Computed values

formula; symmetry; functional; resistivity at 300 K of a square wire 8 nm wide in r2SCAN [μΩ cm]
ThSnSe; P4/nmm; DFT (r2SCAN); 33.6
Ca2N (dicalcium nitride); P-3m1; DFT (r2SCAN); 25.5
LaPtSi; P-6m2; DFT (r2SCAN); 46.5
RuRhAl2; Fm-3m; DFT (r2SCAN); 12.7
Zr2Si2AsTe; P4/nmm; DFT (r2SCAN); 42.9
Li2PbSn; I4/mmm; DFT (r2SCAN); 19.6
Li2MgPt; F-43m; DFT (r2SCAN); 29.1
Nb2BeBP; P-6m2; DFT (r2SCAN); 52.4
Th2BiSb; P4/mmm; DFT (r2SCAN); 38.2
MgTi4C2S; P-6m2; DFT (r2SCAN); 27.0
NiAs-type CuSn; -; DFT (r2SCAN); 17.1
ScRhPd2H2; I4/mmm; DFT (r2SCAN); 42.6